Computed values

Crystal & System & Method & Remark & Result \\
\hline
AlN(10$\bar{1}$0) with one NH$_{2}$ on each surface Al atom and one H on each surface N atom & surface N atom (bonded to 2 H and Al, and to Hf of the adsorbate; 0.1 Å above the adsorbate-free surface's top heavy atom; one of 2 alike) beside intact adsorbed HfCl4, θ = 1.08 nm⁻² & r2SCAN+rVV10 & - & d(N–H) 1.02 Å; d(N–Al) 1.88 Å; N–Hf(ads) bond length 2.33 Å \\
Si(100)-(2×1):H,OH with one of each on every dimer and all OH along the same edge of the row & N atom (in C6H19N3Sn; bonded to H, 2 C and Sn; donating an H bond to O) of reacted Sn(NMe2)4 (split into C6H19N3Sn (with H from the slab, on Si) and C2H6N (on Si)), θ = 0.85 nm⁻² & r2SCAN+rVV10 & other products may be lower & d(N–H) 1.08 Å; d(N–C) 1.47 Å; d(N–Sn) 2.22 Å; H···O distance of the donated hydrogen bond 1.51 Å; height h above the top non-H atom of the adsorbate-free slab 1.7 Å \\
clean (0001) surface of cobalt & N atom (bonded to 2 H and C, and to Co of the surface) of intact adsorbed aniline, θ = 1.19 nm⁻² & r2SCAN+rVV10 & - & d(N–H) 1.01 Å; d(N–C) 1.41 Å; N–Co bond length to the surface 2.14 Å; height h above the top non-H atom of the adsorbate-free slab 2.3 Å \\
pristine RuAl (110) facet & N atom (bonded to 2 H and C, and to Ru of the surface) of intact adsorbed MeNH2, θ = 1.00 nm⁻² & r2SCAN+rVV10 & - & d(N–H) 1.01 Å; d(N–C) 1.48 Å; N–Ru bond length to the surface 2.22 Å; height h above the top non-H atom of the adsorbate-free slab 2.4 Å \\
hydroxylated m-HfO$_{2}$($\bar{1}$11) with terminal and bridging OH coverages of 2.3 and 2.3 nm⁻² & N atom (in C2H7N, which has no bond to the surface; bonded to H and 2 C) of reacted Hf(NMe2)4 (split into C6H18HfN3 (on Hf and O) and C2H7N (with H from the slab, with no bond to the surface)), θ = 0.76 nm⁻² & r2SCAN+rVV10 & other products may be lower & d(N–H) 1.02 Å; d$_{min}$(N–C) 1.44 Å; d$_{max}$(N–C) 1.45 Å; height h above the top non-H atom of the adsorbate-free slab 1.7 Å \\
β-Si3N4(0001) with 6.0 NH2 and 6.0 NH per nm² & surface N atom (bonded to 2 H and 2 Si; donating 2 H bonds to N; 1.4 Å below the adsorbate-free surface's top heavy atom) beside the adsorbed product of the step N-MoF5* + NH3 → N-MoF4(NH2)* + HF (earlier: MoF6 binds at N-H and loses F as HF), coverage 0.67 per nm² & r2SCAN+rVV10 & the product may have lower forms & d(N–H) 1.04 Å; d$_{min}$(N–Si) 1.81 Å; d$_{max}$(N–Si) 1.83 Å; r(H···N) of the shortest donated H-bond 1.87 Å \\
hydroxylated α-Al$_{2}$O$_{3}$(0001) (15.3 bridging OH/nm²) & N atom (in C4H12NSi; bonded to H, C and Si; accepting an H bond from O) of the adsorbed product of the step O-H* + SiH2(NHtBu)2 → O-SiH2(NHtBu)* + tBuNH2, θ = 0.73 nm⁻² & r2SCAN+rVV10 & the product may have lower forms & d(N–H) 1.02 Å; d(N–C) 1.47 Å; d(N–Si) 1.73 Å; H···acceptor distance of the hydrogen bond accepted from O 1.76 Å; height h above the top non-H atom of the adsorbate-free slab 2.4 Å \\
pristine monoclinic ZrO$_{2}$($\bar{1}$11) & N atom (in C3H10NSi; bonded to H and Si, and to 2 Zr of the surface) of reacted SiMe3(NHSiMe3) (split into C3H9Si (on O) and C3H10NSi (on Zr)), θ = 0.75 nm⁻² & r2SCAN+rVV10 & other products may be lower & d(N–H) 1.02 Å; d(N–Si) 1.76 Å; length of the shortest bond from nitrogen to surface zirconium 2.33 Å; longest N–Zr(surf) bond length 2.48 Å; height h above the top non-H atom of the adsorbate-free slab 0.6 Å \\